Computed values

formula; space group; system; method; remark; result
wurtzite AlN with Mg on 12.5% of the cation sites and Zr on 12.5% of the cation sites, with the dopants confined to every second basal plane; -; stress-free, Al36Mg6Zr6N48 cell, lowest unconstrained path found for polarization reversal in 48 formula units; PBEsol; not checked against measurements; ferroelectric switching barrier 70.5 meV per formula unit
slab model of the monoclinic Hf0.5Zr0.5O2 (110) surface (P21/c, free-standing, 8 cation layers); -; Hf and Zr on alternating planes, each surface covered with 1 HF per 38 Å² cell; r²SCAN+rVV10; "not checked against measurements; sensitive to the arrangement of H"; percentage change from bulk in the separation of cation layers 7 and 8 (labelled from the surface whose vacuum level is higher) -7.5 %
rutile TiO2 with 3 Ti replaced by Sb and 1 by Li in a supercell of 16 formula units; -; lowest-energy arrangement identified, unstressed, C2, a ≤ b in the ideal rutile setting, single-domain constant-strain response at 0 K; PBEsol; "the same calculation in r2SCAN+rVV10 missed its lab check; the rutile cell can't hold a distortion that may lower it; a very soft mode makes the permittivity uncertain along one axis; functionals disagree over twofold along one direction; its symmetry isn't settled; undoped rutile TiO2 comes out much too soft"; "lower bound on the mean static permittivity 520; lower bound on the static permittivity along a 630; lower bound on the static permittivity along b 830; static dielectric constant along c 114"
bare wurtzite ZnO(10-10); -; "surface Zn atom (bonded to 3 O, and to F of the adsorbate; level with the adsorbate-free surface's top heavy atom) beside reacted ClF3 (split into ClF2 (on O and Zn) and F (on Zn)), coverage 0.75 per nm²"; r²SCAN ΔSCF on r²SCAN+rVV10 geometries; "its lab check passed, but had no case like this; other products may be lower"; "EB(Zn 2p3/2) − EB(substrate Zn 2p3/2) 0.16 eV; initial-state Zn 2p3/2 chemical shift referenced to the substrate signal -0.22 eV; final-state (screening) contribution to the Zn 2p3/2 binding energy shift from the substrate line 0.38 eV"
hafnon (hafnium silicate); -; Mn dopant on a Hf site (MnHf), charge -1, spin 2, about C2v symmetry, nucleus: O with 1 Si at 1.63 Å, 1 Mn at 2.10 Å and 1 Hf at 2.21 Å, 2.1 Å from the atom with the most spin, mean of 2 alike; HSE06; -; "¹⁷O isotropic hyperfine coupling constant -8.09 MHz; anisotropic part b of the ¹⁷O hyperfine interaction (A∥ = a_iso + 2b) -0.64 MHz; Voronoi spin population of the atom 0.021 electrons; integrated s spin density inside the atomic PAW sphere 0.003 electrons; l = 1 component of the spin population in the atom's PAW sphere 0.006 electrons"
GaN(10-10) terminated by one OH per top Ga and one H per top N, after OH→Br substitution of 1.0 per nm²; -; 0.99 nm² supercell; r²SCAN+rVV10; from a provisional projection; "ICOHP(Br-Ga), mean for added Br bonded to 1 Ga -6.10 eV; ICOBI bond index of the Br–Ga bonds, averaged over added Br with Ga coordination number 1 0.84"
GeSe glass; -; reaction Ge-Ge + H2O → Ge-OH + H-Ge of one molecule with one Ge-Ge bond, at one representative 2.5 Å bond, attacked Ge coordinated to 2 Se and 2 Ge, leaving Ge coordinated to 2 Se and 2 Ge at 92°, 99° and 144° to that bond; PBE0-D3(BJ) on r²SCAN+rVV10 geometries; "not checked against measurements; a learned potential made the glass"; energy of the pre-reaction complex relative to the gas-phase molecule and the bare glass -0.53 eV
CH3C(=NCH3)NHCH3* → CH3C(NCH3)2* + H* over Co/Si-terminated CoSi2 (110); -; HMe-amd: N,N'-dimethylacetamidine, Me-amd: N,N'-dimethylacetamidinate; rev-vdW-DF2; this method missed its lab check; "forward activation barrier from the adsorbed reactant 0.72 eV; TS energy vs. gas-phase reactant -1.17 eV"
Si–Si bond oxidation by H2O2 in the presence of HF in water (SiH(OH)2-SiH3 cluster model of Si); -; 3 extra explicit H2O, preassociated etchant at 1 mol/L, multistep oxidation; r²SCAN-D4/SMD//B3LYP-D4; "this method missed its lab check; in ωB97M-V/SMD it lies below a neighboring minimum, so is no barrier from that side"; free energy of TS1 (Si–O formation with H transfer) relative to the isolated reactants at 25 °C 44.9 kJ/mol
zinc-blende InP; F-43m; interstitial Pt, neutral, 1e20 defects/cm³, 300 K, relaxation-time approximation; PBEsol (partly with r²SCAN force constants) + T-matrix and Boltzmann transport; "the same calculation in r2SCAN missed its lab check; from a small supercell, whose images affect the defect strongly; rough, as an atom is too loosely held to be harmonic"; "ν at 50% cumulative κL 1.4 THz; phonon mean free path at 50% cumulative thermal conductivity 82 nm"
rutile tin dioxide; P42/mnm; Ga-N pair (GaSn–NO), charge +4, C1 symmetry, local vibrational mode: the 2nd highest of 4 found about its light atoms, an asymmetric O-N-O stretch; r²SCAN; its lab check passed, but had no case like this; "harm. freq. 1159 cm⁻¹; harmonic LVM frequency (defect nitrogen as ¹⁵N instead of ¹⁴N) 1133 cm⁻¹; ω_harm (¹⁶O→¹⁸O, one O at 1.27 Å from defect N) 1143 cm⁻¹"
aluminum nitride; -; Pd dopant on an Al site (PdAl), charge -1, spin 1, about Cs symmetry, nucleus: Al with 4 N at 1.81 to 1.90 Å, 3.16 Å from the atom with the most spin, mean of 2 alike; HSE06; -; "²⁷Al CQ -5.91 MHz; EFG asymmetry parameter η 0.25; Voronoi spin population of the atom -0.001 electrons"
diamond-cubic Ge; Fd-3m; B on Ge's site next to interstitial F, at the measured lattice, charge 0, Cs symmetry; HSE06; -; F-B bond distance at the defect in the 64-site cell with one k-point 1.473 angstrom
reaction Al(CH3)2Cl* → Al(CH3)2* + Cl* on Al-terminated RuAl(100) precovered with 2.5 Me-amd per nm²; -; 1.61 nm² cell, Me-amd: N,N'-dimethylacetamidinate; optB88-vdW//rev-vdW-DF2; "the same calculation in rev-vdW-DF2 missed its lab check on clean surfaces' barriers; the saddle has no imaginary mode on a rigid slab; the layer rearranges into a higher form than its reference, and a lower one may exist"; forward activation barrier from the adsorbed reactant 0.33 eV
Al vacancy near the interface of SiO2 on polar Al0.25Ga0.75N surfaces; -; d = 3.9 Å from interface 2 into Al0.25Ga0.75N, (000-1) N-face of Al0.25Ga0.75N abutting SiO2, NN: 4 N; r²SCAN; "one site in one model; not converged with the cell's size; an unsure charge correction; the same calculation in HSE06 missed its lab check"; Hubbard U of the defect level, U_eff, with q = -2 as the middle charge state 0.49 eV
BPSG oxide with atomic ratios B/Si = 3/14 and P/Si = 2/14 (simulation cell Si28B6P4O75); -; reaction P-O + HBr → P-Br + H-O of one molecule with one P-O bond, encounter complex before reaction at one bond taken as typical, 1.56 Å long, attacked P 4-fold coordinated by O, leaving O attached to 1 P and 1 Si at 143° from the bond; r²SCAN+rVV10; the glass is a bond-switching model; "partial charge of the attacked phosphorus from Bader analysis 3.77 e; net Bader charge on the departing O -1.61 e; net Bader charge on the reacting molecule's Br -0.20 e; net atomic charge of the transferred H from Bader analysis 0.22 e"